DFT results

cubic Ge in Fd-3m, No. 227, C on an interstitial site at the 90° Lomer dislocation, Burgers vector 1/2⟨110⟩, line along ⟨110⟩, glide plane (001), core structure: 5/7 ring, one defect per 16.1 Å of line by r2SCAN (remark: the crystal between the cell's cores is strongly sheared) -> nearest-neighbor distance of C in bulk, q = +1 1.86 Å, Löwdin partial charge of C in the bulk for the +1 charge state -0.65 e, Hirshfeld moment on the C atom in the bulk crystal (q = +1) 0.52 μ_B